Calculated properties

SrZnPd2Ga (space group I-4m2) | rVV10 | density of states within about 0.2 eV of the Fermi level 0.434 states/eV per atom
AuSn (space group P6/mmm, No. 191), on the lattice of CuSn | r2SCAN | lowest optical phonon at the zone centre (negative if imaginary) -98.61 cm⁻¹
Pd5In (space group P-62m), on the lattice of Ag5In | HISS | calculated band gap 0.0 eV
AuSbO2 (space group P2_1/m, No. 11) | r2SCAN | mean electron mass 0.60 m_e
IrRuCu2Al4 (space group P3m1) | PET-OMat-S (machine-learned potential) (remark: without LO-TO splitting) | top optical phonon 370 cm-1
MgYAgAu (space group I4/mmm, No. 139) | LDA | energy of formation -0.5 eV/atom
ScInAl2N4 (space group P-4m2, No. 115), at 15 GPa | r2SCAN | change in volume -7.176 %
Zr2VMo2 (space group R-3m, No. 166), on the lattice of Ti2VMo2 | r2SCAN | mean distance to the nearest neighbour 2.651 Å | mean distance from the Zr site to its 14 nearest neighbours 2.902 Å
SrRh2B2N (space group I4/mmm, No. 139), at 10 GPa | optPBE-vdW | volume 12 Å³/atom
Cs4KCuO2Te (space group P4/mmm) | r2SCAN+D4 (remark: doubtful) | hole mass (harmonic mean over directions) 2.334 m_e
NiCo2Si2 (space group P3m1, No. 156) | r2SCAN | resistivity times mean free path, ρλ (along c) 17.93 10⁻¹⁶ Ω m²
Mg2HfRh4In (space group P4/mmm, No. 123) | HSE06 | calculated band gap 0.0 eV
WGe2 (space group P6_222, No. 180), on the lattice of CrGe2 | CHGNet 0.3.0 (machine-learned potential) | lowest optical phonon at the zone centre (negative if imaginary) 36.96 cm⁻¹
Hg2Sn2Bi3As (space group C2) | HSE06 (remark: doubtful: it includes the strain energy of another functional's geometry) | energy of mixing from HgSnAs2 and HgSnBi2 in the I-42d structure 7.099 meV/atom
HfW2O8 (space group P-3m1, No. 164) | r2SCAN+D3(BJ) | volume 16 Å³/atom
V2CGe (space group R-3m) | r2SCAN | volume 12 Å³/atom